Calculated properties

Q: What does rev-vdW-DF2 give for scission of Pt(CH₂CHCH₂)* into Pt(CH₂CHCH)* and H* on the (011) face of PtSi terminated by Si (axes b < a < c) (remark: this method missed its lab check; the barrier may be too low, as DFT didn't follow the whole path)?
A: The forward activation barrier from the adsorbed reactant is 1.05 eV.

Task: estimate the r²SCAN result for Cu diffusion by exchange with a vacancy in cobalt disilicide in Fm-3m, cubic (replacing cobalt, with a cobalt-site vacancy as its partner) (remark: not checked against measurements; an upper bound; activation energies built on it missed their lab check).
Answer: activation energy for migration in three dimensions 2.70 eV and highest transition-state energy among the impurity hops, referenced to the ground-state impurity–vacancy complex 1.42 eV

Q: What does optB88-vdW//rev-vdW-DF2 give for the surface reaction BH₃_ads → BH₂_ads + H_ads on Rh(111) with 7.0 × 10¹⁴ cm⁻² of preadsorbed Cl (1.01 nm² of surface per periodic cell) (remark: the same calculation in rev-vdW-DF2 missed its lab check on clean surfaces' barriers)?
A: The forward activation barrier from the adsorbed reactant is 0.01 eV, the reverse activation barrier from the separately adsorbed products is 0.29 eV and the ΔETS relative to the clean surface (gas-phase reference for both) is 1.11 eV.

Task: estimate the LAK on r2SCAN geometries result for an O atom (bonded to 4 In; 2.92 Å from the defect) at an O vacancy (charge +2; the missing O was bonded to 2 In and 1 Ga; nearest metals In at 2.4 Å, Ga at 2.5 Å, In at 2.6 Å, Ga at 3.2 Å and In at 3.4 Å) in low-density a-InGaZnO₄ (ρ = 5.24 g/cm³) (remark: such values missed their lab check; a learned potential made the glass).
Answer: ¹⁷O QCC (C_Q) -2.40 MHz

Task: estimate the optB88-vdW//rev-vdW-DF2 result for the reaction SiIN(C(CH3)(NCH3))(CH3)* → SiN(C(CH3)(NCH3))(CH3)* + I* on Si-terminated NiSi2(111) (remark: the same calculation in rev-vdW-DF2 missed its lab check).
Answer: forward activation barrier from the adsorbed reactant 0.24 eV

Q: What does r2SCAN+rVV10 give for a single Co adatom on clean AlN(10-10) (remark: functionals disagree on its spin)?
A: The nearest-neighbor N distance at the saddle point of the minimum-barrier hop is 2.06 Å, the Δz from the clean surface's topmost atom, at the saddle point of the hop with the lowest activation energy is 1.25 Å, the atoms-in-molecules (AIM) charge at the saddle point of the minimum-barrier hop is -0.01 e and the magnitude of the Hirshfeld atomic spin population N↑ − N↓ of the adatom at the easiest hop's saddle point is 2.48 Bohr magnetons.

Task: estimate the ωB97M-V//PBE0-D3(BJ) result for the gas-phase reaction Nb(OtBu)5 → Nb(OH)(OtBu)4 + Me2C=CH2 (remark: not checked against measurements).
Answer: ΔH_rxn at 298 K 62.9 kJ mol⁻¹, ΔG_rxn at 298 K and 1 bar 5 kJ mol⁻¹, ΔG_rxn at 500 K and 1 bar -37 kJ mol⁻¹ and ΔG_rxn at 700 K and 1 bar -78 kJ mol⁻¹

Q: What does transition-state theory on HSE06-D3(BJ)//r2SCAN+rVV10 give for the etch step (*O)3Si(CH3) + HF(g) + HF(g) → (*O)3SiF + CH4(g) + HF(g) (HF replacing CH3, with a second HF as the proton's relay) on amorphous SiO2 with 4.1 Si-CH3 per nm² (at the Si that starts bonded to O at 1.61, O at 1.64, O at 1.66 and C at 1.84 Å, whose 1.84 Å bond breaks, 1.45 nm² cell) (remark: r2SCAN+rVV10 missed its lab check on barriers; a higher saddle may lie on the way; may include the release of crowding strain; one patch of a glass that a learned potential made; one site of one small amorphous model)?
A: The log10 k (k in s⁻¹, reaction from the adsorbed state, 25 °C) is -30.3, the log10 k (k in s⁻¹, reaction from the adsorbed state, 250 °C) is -12.5 and the log10 k (k in s⁻¹, reaction from the adsorbed state, 600 °C) is -3.1.

Task: estimate the ωB97M-V without VV10//ωB97X-D3(BJ) result for gaseous MoCl3(NEt2) (name: trichloro(diethylamido)molybdenum).
Answer: dipole moment 5.70 D

Q: What does optB88-vdW//rev-vdW-DF2 give for SiCl₃* dissociation to SiCl₂* + Cl* over Si-terminated TiSi(210) (lattice constants b < c < a) (remark: not checked against measurements)?
A: The reaction energy E_rxn, non-interacting separate adsorbates is -0.14 eV.

Task: estimate the GGA-PBEsol result for wurtzite GaN co-doped with Zn (16.7% of cation sites) and Zr (16.7% of cation sites) ((0001) film, εxx = εyy = -2%, single SQS cell (Ga₃₂Zn₈Zr₈N₄₈)) (remark: not checked against measurements).
Answer: c-axis longitudinal speed of sound under open-circuit conditions 7.07 km/s

Task: estimate the transition-state theory on optB88-vdW//r2SCAN+rVV10 result for the reaction HfCl4 → HfCl3* + Cl* at a full inhibitor layer of acetic acid (bound by AcOH → C2H3O2* + ½ H2; 7.2 per nm²) on clean (111) surface of platinum (in-plane cell area 1.67 nm², pressure of the gas 10 Pa) (remark: not checked against measurements; a higher saddle may lie on the way; from a constrained structure, not a true saddle; includes a rearrangement of the surface; the inhibitors move aside, over an unknown barrier; the top may be a constrained point on the way into the layer; with estimated vibrations).
Answer: log10 of the site-normalized net reaction rate in s⁻¹ at 150 °C, with competing channels neglected -3.0, log10 of the site-normalized net reaction rate in s⁻¹ at 250 °C, with competing channels neglected -2.5 and log10 of the site-normalized net reaction rate in s⁻¹ at 350 °C, with competing channels neglected -2.2

Q: What does optB88-vdW on rev-vdW-DF2 geometries give for an ordered monolayer of the phosphonic acid C12H11O3P (R-PO(OH)2 → RPO3H* + H*, R = biphenyl-4-yl, H* on a surface anion) on adsorbate-free monoclinic HfO₂(001) surface (areal density 3.79 nm⁻², 2-molecule supercell) (remark: this kind of calculation missed its lab check; such changes were mostly too negative; includes a rearrangement of the surface)?
A: The coating-induced vacuum level shift without band bending is -1.90 eV.

Q: What does HSE give for the N–vacancy complex (N_O–V_La) in hexagonal lanthanum sesquioxide in P-3m1, trigonal (charge +1, spin 1/2, on the O site with 4 La at a mean 2.39 Å, about C1 symmetry, nucleus: La with 7 O at 2.36 to 2.67 Å, 3.93 Å from the atom with the most spin) (remark: the isotropic part lacks core polarization)?
A: The A_iso(¹³⁹La) is 7.02 MHz and the lanthanum-139 axial hyperfine parameter b (with A∥ = a + 2b) is 1.64 MHz.

Q: What does HSE give for an O atom (bonded to 3 Hf at 2.00 to 2.11 Å; 1.7 Å into the amorphous HfO2 from the interface) in a stack of HfO₂ on indium-terminated (001) InAs (remark: one small model of the interface)?
A: The oxygen partial atomic charge (IAO scheme, ground state) is -0.73 e.

Task: estimate the PBE0-D3(BJ)//ωB97X-D3(BJ) result for the gas-phase dissociation AlCl3(thf) → AlCl3 + THF (thf: tetrahydrofuran) (remark: not checked against measurements).
Answer: bond cleavage energy at 0 K 1.55 eV

Task: estimate the RPBE ΔSCF on r2SCAN+rVV10 geometries result for an F atom (bonded to W, and to Ti of the surface; F-W 2.12 Å, F-surface Ti 2.05 Å; one of 2 alike) of intact adsorbed WF6 on pristine C54 TiSi₂(001) (areal coverage of 0.64 per square nanometer) (remark: not checked against measurements; the thin slab distorts; the surface is metastable, as it has a lower form; at best metastable, as a reacted form is lower).
Answer: F 1s CLS vs. W-bonded F in gas-phase WF₆ (WF of the adsorbate-free surface added) -5.50 eV

Q: What does harmonic transition-state theory on optB88-vdW//rev-vdW-DF2 give for the Al(CH₃)₃Cl* + Rh(PF₃)₂* → Rh(CH₃)(PF₃)₂* + Al(CH₃)₂Cl* step on the (110) surface of RhAl with mixed Al/Rh termination (remark: the same calculation in rev-vdW-DF2 missed its lab check on barriers; only an estimate, as no saddle converged; further bonds break past the saddle)?
A: The log10 of the reverse reaction rate per site in s⁻¹ at unit coverages and 300 °C is 1.0.

Task: estimate the r²SCAN result for amorphous Ga₂O₃ with one added Li atom (charge state q = +1, lowest-energy site per supercell, averaged over supercells) (remark: this method missed its lab check; a learned potential made the glass).
Answer: first-neighbour distance of the Li atom 1.89 Å

Task: estimate the PBE0-D3(BJ)//ωB97X-D3(BJ) result for the gas-phase dissociative electron attachment e⁻ + NiCpH → NiH + Cp⁻ (remark: not checked against measurements).
Answer: Eth (thermochemical, 0 K) 1.09 eV

Q: What does r²SCAN give for an O atom (bonded to 2 In, 1 Ga and 1 Zn; 3.24 Å from the defect) at an O vacancy (charge +2; the missing O was bonded to 3 In and 1 Ga; nearest metals Ga at 2.1 Å, In at 2.5 Å, In at 2.5 Å, In at 2.6 Å and Zn at 2.8 Å) in amorphous InGaZnO_x (In/Ga/Zn molar ratio 4/1/1) (remark: not checked against measurements; a learned potential made the glass; without the cell's charged background, about 0.2 eV higher per unit of positive charge; with the core hole its sign may differ)?
A: The initial-state O 1s core-level binding energy shift relative to the O average in the defect-free film is 0.32 eV and the initial-state contribution to the O 1s binding energy shift, referenced to the same atom with no defect present is -0.05 eV.

Task: estimate the GGA-PBEsol result for Ga in Cmcm (remark: not checked against measurements; the lattice has imaginary phonons at 295 K in one or more functionals).
Answer: combined area of the spin-up and spin-down Fermi surfaces 45.0 Å⁻², ⟨vF⟩ 16.1 ×10⁵ m/s and density of states at the Fermi level 0.332 states/(eV atom)

Task: estimate the PBEsol + Boltzmann transport with a constant mean free path result for bcc elemental lithium (at the r2SCAN equilibrium geometry) (remark: the same calculation in r2SCAN missed its lab check).
Answer: ordinary low-field Hall coefficient RH at 295 K (negative for electrons) -1.31 ×10⁻¹⁰ m³/C

Q: What does ωB97M-V//ωB97X-D3(BJ) give for gaseous FeBr(CO)3⁺ (cation of: bromotricarbonyliron)?
A: The spin multiplicity of the ground state is 5.